Calculated properties

CO adsorbed on Si/Ti-terminated C54-TiSi2(131) (axes a < b < c)
functional: rev-vdW-DF2
vibrational zero-point energy change accompanying adsorption: 0.06 eV
Bader charge on the adsorbate (net): -1.08 e
adsorption-induced work function change at a coverage of one adsorbate per 1.11 nm²: 0.31 eV
top harmonic vibrational frequency of the adsorbed species: 1388 cm^-1

α-Al2O3 (0001) (hydroxylated, bridging OH: 15.3 nm⁻²), C atom (in a molecule with no bond to the surface; bonded to H and 2 O) of intact adsorbed HCOOH, adsorbate coverage of 0.73 per nm²
functional: r²SCAN+rVV10
interatomic distance between bonded C and H atoms: 1.10 Å
d_min(C–O): 1.22 Å
maximum bond distance r_max(C–O): 1.30 Å
height above the topmost non-hydrogen atom of the adsorbate-free surface: 3.1 Å

surface dissociation step COH* + * → CO* + H* on Ni/Si-terminated NiSi(111)
functional: rev-vdW-DF2
transition-state O–H bond length for the bond being broken: 1.33 Å
imaginary frequency of the transition state (magnitude, rigid slab): 1320 cm^-1
net atomic Bader charges summed over the adsorbate in the transition state: -2.03 e
ZPE(TS) − ZPE(reactant state): -0.15 eV

reaction Ti(CH3CH(CH3)O)2* → Ti(CH3CH(CH3)O)* + CH3CH(CH3)O* on Al-terminated Al3Ti(110)
functional: rev-vdW-DF2
remark: this method puts whole depositions too far uphill
reaction energy relative to isolated adsorbed species, without coadsorbate interactions: 0.76 eV

SiHCl3(ads) → SiHCl2(ads) + Cl(ads) on Si-terminated PtSi(011) (axes b < a < c)
functional: RPBE//rev-vdW-DF2
remark: the saddle is mainly another motion than the bond's breaking
TS energy vs. gas-phase reactant: 0.92 eV

Zn substituting for one Al atom at a depth of 2.1 Å in Al/Ni-terminated NiAl(110)
functional: rev-vdW-DF2
height of the zinc atom over the uppermost atoms of the pristine surface: -2.16 Å
off-site relaxation distance of zinc: 0.03 Å
Zn–Ni NN distance: 2.44 Å
Zn–Al NN distance: 2.84 Å
AIM atomic charge q_Zn: 0.13 e
greatest distance moved by a host atom: 0.04 Å

the gas-phase dissociative electron attachment e⁻ + TaHCl4 → TaCl4 + H⁻
functional: CCSD(T)//ωB97X-D3(BJ)
remark: not checked against measurements
0 K thermochemical limit for the reaction: 1.76 eV

4H-SiC, Co at an interstitial site (Co_{i}), 4H polytype, charge 0, spin 1/2, about Cs symmetry, nucleus: Co with 4 C at 1.94 to 2.03 Å and 6 Si at 2.20 to 2.32 Å, part of the defect and with the most spin
functional: HSE06
remark: this charge is never the stable one
site spin magnetisation (Voronoi-cell integration): 0.872 electrons
integrated s spin density inside the atomic PAW sphere: 0.002 electrons
p-projected spin magnetization within the atom's PAW sphere: 0.016 electrons
integrated d spin density inside the atomic PAW sphere: 0.845 electrons

gaseous Si2HCl5, name: pentachlorodisilane
functional: binary-encounter-Bethe (BEB) theory on Hartree-Fock orbitals with an ωB97M-V threshold
remark: not checked against measurements
E(σ_max) for electron-impact ionization: 70 eV

amorphous In-Zn-O with In:Zn = 1:3, O atom (bonded to 1 In and 3 Zn; 3.07 Å from the defect) at an O vacancy (charge 0; the missing O was bonded to 4 Zn; nearest metals Zn at 1.5 Å, Zn at 1.9 Å, Zn at 2.2 Å, Zn at 2.3 Å and Zn at 3.3 Å)
functional: HSE06 on r²SCAN geometries
remark: such values missed their lab check; a learned potential made the glass; includes a lasting rearrangement of the glass
¹⁷O C_Q: -1.02 MHz

amorphous In-Ga-O with In:Ga = 3:1, In atom (bonded to 6 O; 3.85 Å from the defect) at an O vacancy holding two H (charge +2; as one H on metal and a hydroxyl; the missing O was bonded to 2 In and 2 Ga; nearest metals Ga at 2.0 Å, In at 2.2 Å, Ga at 2.2 Å, In at 2.7 Å and Ga at 3.4 Å)
functional: r2SCAN
remark: not checked against measurements; a learned potential made the glass; without the cell's charged background, about 0.2 eV higher per unit of positive charge; with the core hole its sign may differ
initial-state In 1s core-level binding energy shift relative to the In average in the defect-free film: 0.56 eV
initial-state ΔBE(In 1s) vs. the same atom without the defect: 0.12 eV

adsorbed Al(CH3)2Cl on Ni(111)
functional: rev-vdW-DF2
remark: this method missed its lab check; a bond is so stretched that an adsorbate may be little more than its pieces; a pose with a barely broken bond is lower; some starts fell apart, so it may be short-lived
E_ads (negative if bound): -1.53 eV
formation energy ΔEf with respect to solid aluminum and gaseous CH4, HCl and H2: -1.38 eV